According to r2SCAN, a complex of a Ga-site vacancy and a H interstitial (V_Ga–H_i) in InGaZnO4 (indium gallium zinc oxide) (P2/m, No. 10) (with its cations ordered, net spin 1 μB at charge -1 and 0 μB at charge -2) (remark: one charge is never the lowest (negative U); such energies were too low in their lab check) has a vertical emission energy if radiative (electron capture at charge -1) of 0.62 eV, a vertical photoionization energy (electron release from charge -2) of 1.51 eV, a vertical emission energy if radiative (hole capture at charge -2) of 0.29 eV and a vertical photoionization energy (hole release from charge -1) of 1.17 eV.